Simulation summary

Within DFT (PBEsol), C at the Σ7 (111) twist grain boundary in fcc Cu (0.86 solute atoms per nm²) (remark: the same calculation in r2SCAN missed its lab check) is found to have a solute segregation energy from its most stable site in bulk Cu to the most favourable segregation site (negative for exothermic segregation) of -0.58 eV.